- AgSO4 (space group I-4, no. 82): vdW-DF2 DOS near EF (about ±0.4 eV) 0.408 states/eV per atom
- InB5P3As3 (space group Cm), Si substituting for As (next to 3 B and 1 In), 1 in 9: r2SCAN+SOC DOS near EF (about ±0.4 eV) 0.038 states/eV per atom